First-principles data

At the r2SCAN+U level, TiV2O6 (space group I4/mmm, no. 139) (remark: the magnetic order is undecided) shows a max. atomic moment of 0.93 μ_B, a magnetic polarization J of 0.29 T and an energy of the lowest non-ferromagnetic order relative to the ferromagnetic state of 1 meV per magnetic atom.
According to r2SCAN meta-GGA, CrTe (space group Fm-3m) has a modulus of rigidity of 34 GPa and a Young modulus of 88 GPa.
At the r2SCAN meta-GGA level, Cr3MnSi4 (space group R3, no. 146) shows a volumetric mass density of 5.56 g/cm^3, an E_hull (compound itself excluded from the hull) of 57 meV atom⁻¹, a cohesive energy (E_coh) of 4.26 eV/atom and a density of states at the Fermi energy of 0.59 per eV per atom.
At the r2SCAN meta-GGA level, LiMn2IrPt2 (space group P4/mmm) (remark: the magnetic order is undecided) shows a max. atomic moment of 3.82 μ_B, a magnetic polarization J of 0.00 T, an abs((N_↑ − N_↓)/(N_↑ + N_↓)) at EF of 0.00 % and an energy of the lowest non-ferromagnetic order relative to the ferromagnetic state of -189 meV per magnetic atom.
According to HSE06 hybrid DFT, Ra2ThMoO6 (space group Fm-3m, no. 225) has a max. atomic moment of 1.05 μ_B, a magnetic polarization J of 0.00 T and an energy of the lowest non-ferromagnetic order relative to the ferromagnetic state of -36 meV per magnetic atom.
According to r2SCAN+U, Fe2MoO6 (space group P-1, no. 2) has a cell volume per atom of 12.9 A^3/atom.
At the r2SCAN meta-GGA level, the (101) face of Ni2Pd7Sb (space group P4/nmm, no. 129) shows a work function φ of 4.72 eV.
At the r2SCAN meta-GGA level, Zn2AuInO4 (space group R3m, no. 160) shows a magnetic moment of 0.00 μ_B/atom.
At the r2SCAN+rVV10 level, Bi2IrO5 (space group P2/c, no. 13) shows a magnetic moment of 0.00 μ_B/atom.
At the r2SCAN+U+rVV10 level, BiTiO3 (space group P41212, no. 92) shows a formation energy per atom of -2.40 eV/atom.
At the r2SCAN+U level, MnFeF6 (space group P-3, no. 147) shows a max. atomic moment of 4.10 μ_B, a magnetic polarization J of 0.23 T and an energy of the lowest non-ferromagnetic order relative to the ferromagnetic state of -37 meV per magnetic atom.
According to r2SCAN meta-GGA, Zr2GeO6 (space group P2/c) has a formation energy per atom of -3.07 eV/atom.
According to r2SCAN+DMFT at 600 K with a fixed double counting, paramagnetic, TaCr2C2P (space group P63/mmc, no. 194) (double counting: fixed, bands: r2scan, kelvin: 600) has a calculated paramagnetic-phase band gap from dynamical mean-field theory of 0.0 eV, a largest long-time local moment (z component, paramagnetic DMFT) of 0.52 μ_B and a largest equal-time local moment ⟨m_z²⟩^(1/2) from dynamical mean-field theory (DMFT) of 1.99 μ_B.
According to r2SCAN meta-GGA, Cr3Ni3Pd (space group Amm2, no. 38) has a volumetric mass density of 8.48 g/cm^3, an E_hull (compound itself excluded from the hull) of 35 meV atom⁻¹, a cohesive energy (E_coh) of 4.08 eV/atom and a density of states at the Fermi energy of 0.72 per eV per atom.
According to r2SCAN+rVV10, Ni2InSb3 (space group C2221, no. 20) has a formation energy per atom of -0.03 eV/atom.
According to r2SCAN+U, the (113) face of CuNi4O5 (space group C2/m, no. 12) has a surface energy γ of 1.16 J/m².